[PBEsol+D3(BJ)] (11-20)-oriented ordered InP0.75As0.25 surface [R3m, rhombohedral], t_film = 4.2 Å: EA = 3.50 eV
[PBEsol+D3] (110)-oriented ordered BeSe0.5Te0.5 surface [I-42d, tetragonal], t_film = 9.5 Å: EA = 3.86 eV
[r2SCAN+D4] KAsF6 [C2/m], (010) surface, 7.7 Å film: EA = 3.32 eV
[HSE06 hybrid DFT] (100)-oriented CsCdAs surface [P4/nmm, tetragonal], t_film = 13.8 Å: EA = 2.25 eV
[SCAN+rVV10] (010)-oriented Y4SnTe4 surface [C2/m, monoclinic], t_film = 4.3 Å: EA = 4.03 eV
[HSE06 hybrid DFT] Al4AsSb3 [P3m1], (11-20) surface, 4.3 Å film: EA = 3.58 eV
[r2SCAN meta-GGA] (100)-oriented RbCa2Cl5 surface [Immm, orthorhombic], t_film = 6.3 Å: EA = 1.87 eV
[r2SCAN+rVV10] Y2GeCl2 [P-3m1, trigonal], 2D sheet, 1-layer slab: EA = 4.08 eV
[DFT (PBEsol)] (010)-oriented Sn2BiSbTe5 surface [Cm, monoclinic], t_film = 12.4 Å: EA = 4.08 eV
[HISS] (010)-oriented Cd2Zn3S4Se surface [Imm2, orthorhombic], t_film = 7.9 Å: EA = 3.56 eV
[LAK] MgZn2S3 [Imm2], (010) surface, 17.4 Å film: EA = 3.36 eV
[r2SCAN meta-GGA] In3Ga2P5 [I-4m2], (100) surface, 4.0 Å film: EA = 3.84 eV
[HSE06 hybrid DFT] (11-20)-oriented ordered CdS0.75Te0.25 surface [R3m, rhombohedral], t_film = 10.6 Å: EA = 3.97 eV
[DFT-LDA] (100)-oriented Ba2MgB2S6 surface [C2/m, monoclinic], t_film = 9.9 Å: EA = 2.79 eV
[r2SCAN meta-GGA] InGa2Te2Se [Cm, monoclinic], 2D sheet, 1-layer slab: EA = 3.58 eV
[HISS+SOC] (010)-oriented Ag2SiSe3 surface [P2_1/c, monoclinic], t_film = 10.3 Å: EA = 3.46 eV
[HSE06 hybrid DFT] Lu2ZrO5 [Cmcm], (001) surface, 10.7 Å film: EA = 1.07 eV
[r2SCAN meta-GGA] (11-20)-oriented Cd4ZnSTe4 surface [R3m, rhombohedral], t_film = 6.6 Å: EA = 3.67 eV
[HISS+SOC] (100)-oriented KPdH surface [Cmcm, orthorhombic], t_film = 8.2 Å: EA = 2.43 eV
[r2SCAN+rVV10] Ca2MnBr6, 2D sheet: EA = 3.66 eV
[rev-vdW-DF2] (010)-oriented CsPdBr3 surface [C2/m, monoclinic], t_film = 21.4 Å: EA = 4.88 eV
[HSE12s] zirconium tungstate (ZrW2O8), sulfur on the oxygen site (1-fold site) in a sheet, site fraction 1/24 (remark: doubtful): EA = 4.98 eV
[r2SCAN meta-GGA] Cu2FeAlO4 [P-3m1], (11-20) surface, 5.6 Å film: EA = 4.32 eV
[r2SCAN meta-GGA] (11-20)-oriented Al4N2PAs surface [P3m1, trigonal], t_film = 8.8 Å: EA = 3.56 eV